formula & space group & case & theory & remark & result \\
\hline
SrRhF6 & R-3m & - & r2SCAN meta-GGA & doubtful: the run may have ended in a false, metastable or unconverged electronic or spin state & density of states within about 0.2 eV of the Fermi level 0.636 states/eV per atom; spin polarisation near the Fermi level -99.99 % \\
ZrCuGa & Imm2 & neutral Ga vacancy, 24-atom cell, from the pure elements & rev-vdW-DF2 & doubtful: it includes the strain energy of another functional's geometry & defect formation energy 2.83 eV \\
(101)-oriented VNi8 surface & I4/mmm & 9.4-Å-thick slab & DFT (PBEsol) & - & surface energy 2.93 J/m2 \\
Li14P2N6O3 & P-3 & neutral O_i defect, 25-atom cell, chemical potentials of the pure elements & r2SCAN+rVV10 & doubtful: it includes the strain energy of another functional's geometry & defect formation energy -0.99 eV \\
MgCd5Te6 & P2 & - & HSE06 hybrid DFT & - & calculated widest gap near the Fermi level 1.798 eV; calculated gap between filled and empty levels 1.798 eV \\
(010)-oriented lithium platinate surface & C2/m & 13.5-Å-thick slab & r2SCAN+rVV10 & - & surface energy 3.30 J/m2 \\
NiS2 & - & (100) film, about 9 Å thick, with Te for the outermost S & HSE06 hybrid DFT & - & density of states within about 0.2 eV of the Fermi level 0.459 states/eV per atom \\
(0001)-oriented Ag2Cu3 surface & R-3m & 10.7-Å-thick slab & DFT (PBEsol) & - & surface energy 0.93 J/m2 \\
Ir8SeO15 & R3 & - & HSE12s & - & density of states within about 0.4 eV of the Fermi level 0.439 states/eV per atom \\
NaCuP6O16 & C2/m & - & N12 & - & mean electron mass 0.74 m_e \\
(101)-oriented Zr4TiZn surface & P4/mmm & 6.0-Å-thick slab & GAM & - & density of states within about 0.2 eV of the Fermi level 1.403 states/eV per atom \\
(100)-oriented PuMn2Si2 surface & I4/mmm & 5.7-Å-thick slab & PBEsol+SOC & - & largest spin moment on one atom 4.763 μB; largest orbital moment on one atom, in size 2.818 μB \\
(100)-oriented Co2Ni8Zn surface & C2/m & 6.1-Å-thick slab & HSE06 hybrid DFT & - & density of states within about 0.2 eV of the Fermi level 0.201 states/eV per atom; spin polarisation near the Fermi level 5.05 %; largest spin moment on one atom 2.346 μB \\
Sc4InGeC2 & P-6m2 & neutral C vacancy, 32-atom cell, from the pure elements & r2SCAN+SOC & doubtful: it includes the strain energy of another functional's geometry & defect formation energy 1.73 eV \\
Sc3Bi2Se & C2/m & Pb_Bi defect (site 2 of 3), 1 out of 12 & DFT-LDA & doubtful: it includes the strain energy of another functional's geometry & substitution energy 0.47 eV \\
(100)-oriented TaCo2Ni surface & I-4m2 & 9.0-Å-thick slab & OFR2 & doubtful: it includes the strain energy of another functional's geometry & surface energy 3.04 J/m2 \\
RhZn2Ga & P63/mmc & - & DFT (PBEsol) & - & density of states within about 0.2 eV of the Fermi level 0.455 states/eV per atom \\
BaSrW2O8 & I-4m2 & (100) surface, 11.8 Å film & HISS+SOC & - & calculated band gap 6.82 eV \\
silver tetrachloroaurate & - & Pb_Ag defect in a sheet, 1 out of 6 & GAM & - & work function 5.98 eV \\
CaMgAl4 & F-43m & - & DFT (PBEsol) & - & bulk modulus 61 GPa \\
MnRu7Si4 & Cm & close pair & PET-OMat-S (machine-learned potential) & - & interaction energy of the pair (negative for attraction) -0.144 eV \\
ordered Mg0.375Cd0.625Te & Pm & neutral Vac_Mg defect (site 1 of 3), 32 atoms per supercell & r2SCAN meta-GGA & - & net spin moment of the cell 2 μB; largest spin moment on one atom 0.344 μB \\
SrHg3 & P63/mmc & Ba_Sr defect, doped with 25% barium & r2SCAN meta-GGA & - & density of states within about 0.4 eV of the Fermi level 0.512 states/eV per atom \\
double perovskite Ba2CdReO6 & - & Sr_Ba defect, 1 out of 8 & HSE06 hybrid DFT & - & net spin moment of the cell 4 μB; largest spin moment on one atom 0.785 μB \\